Crystal; Space group; Case; Theory; Activation energy for magnesium migration in all three dimensions by the vacancy mechanism, from a machine-learned interatomic potential [eV]
Mg₃Se₂S; P6₃/mmc, #194; ion: Mg, by: vacancy, directions: 3; a learned potential (on structures that it relaxed and DFT didn't); 0.95